First-principles data

With r2SCAN0, we obtain for chalcopyrite GaLiTe2 a calculated E_gap of 3.39 eV. Measurements on it find a band gap of 2.31 eV (chalcopyrite). With MACE-MPA-0 (a learned potential that was trained on PBE), at its own relaxed structure and not DFT's, we obtain for RhSi [P2_1/c, monoclinic] an E_f of -0.81 eV/atom. In experiments on RhSi (P213), the formation enthalpy is -122.17 kJ/mol.